First-principles data

When Nb2Co2AlSb (I-42d) is calculated with GW (G₀W₀@r²SCAN), the quasiparticle weight at valence top is 0.74 and the quasiparticle weight at conduction bottom is 0.75.
We ran GW (G₀W₀@r²SCAN) on tetragonal LaBiCu2O2S2 (P4mm, no. 99) and found that its quasiparticle weight at valence top is 0.72 and its quasiparticle weight at conduction bottom is 0.79.